First-principles data

[HSE06 on r²SCAN+rVV10 geometries] antipolar orthorhombic Pbca ZrO2 with a lanthanum cation fraction of 6.25% and a compensating oxygen-vacancy concentration of 1.56% of O sites, in-plane cell vectors of the polar phase's (001) plane scaled by +3% biaxial strain, own orientation of lowest energy, one special quasi-random Zr30La2O63 cell (remark: not checked against measurements): calculated bandgap energy (counting any defect levels) = 5.11 eV